Calculated properties

Formula; Symmetry; System; Functional; Mean nearest-neighbor separation [Å]; Shortest C nearest-neighbour distance [Å]; Maximum distance from C to its first-shell neighbors [Å]
C; #166; +2.4% [1-100]/[11-20] shear strain; r2SCAN+rVV10; 1.407; 1.407; 1.428